Task: estimate the r²SCAN result for the (110) facet of Rh2TeO6 [P42/mnm] (outermost layer 3 O, subsurface Rh4Te2O6).
Answer: surface energy 1.03 J/m^2

Q: What does r²SCAN give for the (100) facet of Hf3Pd4P3 [Pnma] (outermost layer HfP, subsurface Hf)?
A: The surface energy is 1.88 J/m^2.

Task: estimate the r²SCAN result for the (010) facet of Cu2AuGa [Pmmn] (outermost layer a half layer of Cu, subsurface AuGa).
Answer: surface energy 1.11 J/m^2

Task: estimate the r²SCAN result for the (103) facet of NbPd3Zn2 [P4/mmm] (outermost layer NbPd3Zn2, subsurface NbPd3Zn2).
Answer: surface energy 1.65 J/m^2

Task: estimate the r²SCAN result for the (001) facet of stannite Cu2HgGeS4 (outermost layer a half layer of Cu, subsurface 2 S).
Answer: surface energy 0.37 J/m^2

Task: estimate the r2SCAN+U result for the (021) surface of MnSc2TeO8 [Cmmm] (ending in half a plane of O over half a plane of TeO2, half a plane of O and Sc).
Answer: surface energy 1.26 J/m^2

Q: What does r²SCAN give for the (11-21) surface of ScCo3Si2 [P6/mmm] (ending in half a plane of Co over ScCo2Si2)?
A: The surface energy is 2.28 J/m^2.

Q: What does r²SCAN give for the (2-1-11) surface of Ti6N [P-31m] (ending in 3 Ti over N)?
A: The surface energy is 2.12 J/m^2.

Task: estimate the r2SCAN+rVV10 result for the (010) facet of Cu(NH3)2Br [C2/c] (outermost layer 2 H, subsurface H2Br).
Answer: surface energy 0.19 J/m^2

Task: estimate the r²SCAN result for the (101) facet of Er(SeO3)Cl [Pnma] (outermost layer O (out of SeO), subsurface Se (out of SeO) and Cl).
Answer: surface energy 0.54 J/m^2

Task: estimate the r2SCAN+rVV10 result for the (112) surface of AgIn2SbTe2 [I-4m2] (ending in InTe over AgSb).
Answer: surface energy 0.55 J/m^2

Task: estimate the r²SCAN result for the (110) facet of Sc2BC2 [I4/mmm] (outermost layer Sc2BC2, subsurface Sc2BC2).
Answer: surface energy 1.30 J/m^2

Q: What does r2SCAN+rVV10 give for the (100) facet of diantimony trisulfide (Sb2S3) [C2/m] (outermost layer S, subsurface SbS)?
A: The surface energy is 0.13 J/m^2.

Task: estimate the r²SCAN result for the (100) facet of Zr2Ni2Sn [P4/mbm] (outermost layer Zr, subsurface Ni).
Answer: surface energy 1.97 J/m^2

Task: estimate the r²SCAN result for the (110) facet of Li2Ca [Fd-3m] (outermost layer a half layer of Li, subsurface LiCa).
Answer: surface energy 0.54 J/m^2

Task: estimate the r2SCAN+rVV10 result for the (001) facet of C6H6O4 [P21/m] (outermost layer H, subsurface H, C and 2 H).
Answer: surface energy 0.13 J/m^2